Calculations on a (001) slab of rock-salt SrS (thickness t = 17.9 Å) with DFT-LDA yield an ionization energy of 4.78 eV.
Calculations on a (010) slab of orthorhombic MgOsO4 in No. 65 (thickness t = 9.7 Å) with r2SCAN meta-GGA yield a specific surface energy of 0.87 J m-2.
Calculations on the Se_{Sb} defect (site 1 of 3) in trigonal Al6P2AsSb3 in No. 156 (1 out of 12) with DFT (PBEsol) (remark: doubtful) yield a substitution energy E_sub of -0.72 eV.
Calculations on the (010) surface of Ti3MoSi4 in Cmc21 (9.9 Å film) with HSE06 hybrid DFT yield a D(E) averaged from about 0.2 eV below to about 0.2 eV above EF of 0.489 states/eV per atom.
With SCAN, we obtain for hexagonal Hf3N in No. 182 a calculated energy band gap of 0.00 eV.
With DFT (PBEsol), we obtain for the Pt_{Fe} defect (next to 4 Fe and 4 Ga) in D03 Fe3Ga (1 out of 24) an electron spin polarization in an energy window around EF of -25.16 %, a net μ_spin per cell of 45.9 Bohr magnetons and a largest on-site spin moment of 2.470 Bohr magnetons.
Calculations on triclinic H8Mn4P4SO19 in No. 1 with GW (G₀W₀@r2SCAN) (remark: not the ground state) yield a calculated largest gap near EF of 3.334 eV and a calculated highest occupied to lowest unoccupied eigenvalue gap of 3.334 eV.
Calculations on CdCu2O3 in Pmmn with OFR2 yield a D(E) averaged from about 0.4 eV below to about 0.4 eV above EF of 0.293 states/eV per atom.
With MS0, we obtain for the Ge_{Sn} defect in pirquitasite (Ag2ZnSnS4) in No. 82 (1 out of 4) (remark: doubtful: it includes the strain energy of another functional's geometry) a substitution energy E_sub of 0.05 eV.
Calculations on the Va_{Al}^0 defect in tetragonal CrFe2Al in No. 123 (32-atom cell, μi = μi(pure element)) with r2SCAN meta-GGA (remark: doubtful: the cells may be in different spin or electronic states, so their differences needn't come from the stated change) yield an E_form of 2.15 eV.
With HISS, we obtain for the Cr_{Fe} defect in β-LiFePO4 (1 out of 4) (remark: doubtful) a calculated largest gap near EF of 4.404 eV.
Calculations on hexagonal CaCuBi in No. 186 with r2SCAN meta-GGA (remark: doubtful: it relaxed to a cell whose proportions differ from the given one's by over 8%) yield an atomic volume of 24.8 A^3/atom.
Calculations on the Va_{Al}^0 defect in cubic SrYAl4 in No. 216 (24-atom cell, μi = μi(pure element)) with MS1 (remark: doubtful: it includes the strain energy of another functional's geometry) yield an E_form of 1.63 eV.
Calculations on the Va_{Ti}^0 defect (site 3 of 5) in orthorhombic Ti12InSn3 in No. 47 (periodic cell with 32 atoms) with DFT-LDA yield a D(E) averaged from about 0.4 eV below to about 0.4 eV above EF of 1.514 states/eV per atom.
With BEEF-vdW, we obtain for a (001) slab of monoclinic CaMgTaN3 in No. 11 (thickness t = 7.7 Å) (remark: doubtful: it includes the strain energy of another functional's geometry) a specific surface energy of 1.69 J m-2.
With HSE12s, we obtain for rhombohedral SrMgPd4Sn2 in No. 166 a calculated energy band gap of 0.00 eV.
Calculations on a (10-11) slab of hexagonal VNi6Ge6 in No. 191 (thickness t = 7.5 Å) with r2SCAN meta-GGA yield a mean NN distance of 2.404 Å, a film thickness measured between the outermost atomic centers of 6.232 Å and a shortest interatomic distance d_min of 2.318 Å.
With revM11, we obtain for delafossite AgGaO2 in No. 166 a calculated energy band gap of 7.83 eV. When it is measured, the band gap is 2.4 eV (α).
With MACE-MPA-0 (machine-learned potential), we obtain for a neutral Li interstitial in Cu2MnGeSe4 in I-42m (32-atom cell, from the pure elements) an E_form of -0.97 eV.
Calculations on the B_{i}^0 defect in cubic Pd3Sb2S2 in No. 199 (28-atom cell, μi = μi(pure element)) with r2SCAN meta-GGA (remark: doubtful: the cells may differ in a second way, such as a distortion that only some of them made, so their differences needn't come from the stated change) yield an E_form of 1.76 eV.
Calculations on P substituting for C in LaCo3CuC in P6/mmm (1 in 6) with HSEsol yield a D(E) averaged from about 0.4 eV below to about 0.4 eV above EF of 0.343 states/eV per atom.
With DFT-LDA, we obtain for the (100) surface of YGe in Pnma (15.8 Å film) (remark: doubtful: it includes the strain energy of another functional's geometry) a specific surface energy of 1.79 J m-2.
Calculations on tetragonal Zr2PdAu in No. 123 with r2SCAN meta-GGA yield an a of 4.345 Å and a unit-cell edge length c of 3.994 Å.
With PBEsol+DMFT, we obtain for tetragonal La2Cr2CSi2 in No. 139 a maximum long-time d-shell magnetic moment in the paramagnetic phase of 0.529 Bohr magnetons, a max. d-shell μ_inst of 1.966 Bohr magnetons and a ratio of the quasiparticle effective mass to the band mass of 1.339.